| Compound | Symmetry | Functional | ΔEf [eV per atom] |
|---|---|---|---|
| BiInTe3 | P2_1/m | PET-OMAD-S (machine-learned potential) | -0.22 |
| CaPdF6 | Fm-3m | HSE06 hybrid DFT | -2.40 |
| KCuCdS2 | Cmme | PET-OMAD-S (machine-learned potential) | -0.68 |
| LuAgF4 | P4/mmm | r2SCAN meta-GGA | -3.30 |